ScGeSe in P4/nmm, No. 129 by r2SCAN -> shear modulus of elasticity 49 GPa, elastic modulus 122 GPa
TiAl₂ in C2/m, No. 12 by PBEsol -> shear modulus of elasticity 84 GPa, elastic modulus 202 GPa
nine-layer rhombohedral barium ruthenate by r2SCAN -> shear modulus of elasticity 45 GPa, elastic modulus 120 GPa
Sc₆AgPb in P6̄m2, No. 187 by r2SCAN -> shear modulus of elasticity 36 GPa, elastic modulus 91 GPa